First-principles data

When a 2D sheet of hexagonal NbS2 (niobium(IV) sulfide) (space group P63/mmc, no. 194) (1L nanosheet) is calculated with PBEsol, the N(E) within ~0.2 eV of E_F is 0.849 states/eV per atom. We ran PBEsol on the (001) face of orthorhombic Ba2CuO3 (space group Immm, no. 71) (film 6.5 angstroms in thickness) (remark: doubtful) and found that its N(E) within ~0.2 eV of E_F is 0.111 states/eV per atom.